Computed values

DFT (r2SCAN) predicts that Zr3GeC in Cmcm, #63 has a formation energy from the elements of -0.91 eV atom⁻¹.
r²SCAN+rVV10 gives monoclinic CdSiO3 a formation energy from the elements of -2.40 eV atom⁻¹. In experiments on CdSiO3 (P21/c), the formation enthalpy is -1189 kJ/mol, or -2.465 eV/atom (monoclinic, 298 K).
DFT (r2SCAN) gives BaAgCuGeTe4 in P31, #144 a formation energy from the elements of -0.61 eV atom⁻¹.
DFT (r2SCAN) gives lanthanum nickel telluride (La2Ni2Te) in R-3m, #166 a formation energy from the elements of -0.88 eV atom⁻¹.
hybrid DFT (HSE06) predicts that gadolinium tantalum oxide (GdTaO3) in Amm2, #38 has a formation energy from the elements of -3.08 eV atom⁻¹.
r²SCAN+U gives Cu3In2CmO6 in C2/m a formation energy from the elements of -1.72 eV atom⁻¹.
r²SCANh gives Rb2BaHf4Ge3O16 in Cm a formation energy from the elements of -2.85 eV atom⁻¹.
hybrid DFT (HSE06) predicts that HfSi in F-43m has a formation energy from the elements of 0.51 eV atom⁻¹. Measurements on HfSi (Pnma) find a formation enthalpy of -142 kJ/mol (298 K).